Computed values

We ran r2SCAN+D3(BJ) on InGaSe2 [P3m1, trigonal] and found that its atomic volume is 27 Å^3/atom.